Simulation summary

HSE06//r2SCAN+rVV10 predicts that the removal of one surface atom as GeH2(g) on Ge(110):H (one H atop each top-layer Ge atom) at an added H coverage of 4.4 per nm² (periodic surface cell, 1.36 nm² in area) (remark: not checked against measurements; a rebuilt layer, which a real surface needn't reach; an upper bound) has a removal energy (at the easiest site found, with any ligands taken from the surface) of 1.96 eV.
r2SCAN+rVV10 predicts that the removal of one surface atom as Si(g) on initially bare 4H-SiC(11-20), after adsorbing 14.9 O per nm² (1.07 nm² cell) (remark: not checked against measurements; a lower structure may exist; a rebuilt layer, which a real surface needn't reach; an upper bound) has a removal energy (at the easiest site found, with any ligands taken from the surface) of 7.49 eV.
RPBE//r2SCAN+rVV10 predicts that the removal of one surface atom as CF2(g) on initially bare diamond(100), with symmetric dimers (2×1), after adsorbing 11.9 HF per nm² (1.01 nm² cell) (remark: not checked against measurements; an upper bound; r2SCAN+rVV10's magnetism here may be an artefact) has a removal energy (at the easiest site found, with any ligands taken from the surface) of 7.24 eV.